DFT results

LDA on r²SCAN+rVV10 geometries run on vacuum-separated Hf0.5Zr0.5O2 (-111) slab containing 6 cation layers and constructed from the monoclinic structure (space group P21/c), Hf and Zr in alternate planes, bare, doped with 1 Si for Hf per 44 Å² cell, dopants in the second cation layer (remark: the same calculation in r2SCAN+rVV10 missed its lab check) finished: segregation energy relative to the film center (negative = favorable) = -0.022 eV per Si
r²SCAN+rVV10 run on freestanding (100)-oriented HfO2 thin film 6 cation layers thick, cut from the ferroelectric orthorhombic Pca2_1 phase, polar axis c, 1×2 cell, bare, doped with 1 Si for Hf per 51 Å² cell, dopants in the second cation layer (remark: this method missed its lab check; the doped film is only metastable; includes the doped film's leaving its phase with the dopants in the middle) finished: segregation energy relative to the film center (negative = favorable) = -0.090 eV per Si